c-diindium trioxide, Zn_In-Hf_In pair, charge +1, spin 1/2, on the In site with 6 O at a mean 2.19 Å and the In site with 6 O at a mean 2.19 Å, about C1 symmetry, nucleus: In with 6 O at 2.12 to 2.26 Å, 2.26 Å from the atom with the most spin / HSE06 (remark: a lower, rearranged state exists; the isotropic part lacks core polarization) / A_iso(¹¹⁵In): -72.7 MHz / anisotropic ¹¹⁵In hyperfine interaction constant b (A∥ = a + 2b): -1.04 MHz
(101) surface of α-cristobalite SiO₂ with 4.9 Q³ silanols/nm², band of the Si-O stretch of OH bonded to Si (the higher in wavenumber of 2 such; one mode per cell) at the reacting site before the step Al-O-H* + Hf(NMe2)4 → Al-O-Hf(NMe2)3* + HNMe2 (earlier: AlMe3 monomer binds at O-H and loses Me as CH4, then H2O replaces the grafted group's Me with OH, releasing CH4 (twice)), 1.6 nm² cell / rev-vdW-DF2 (remark: such values missed their lab check in r2SCAN+rVV10) / harmonic frequency ω: 941 cm^-1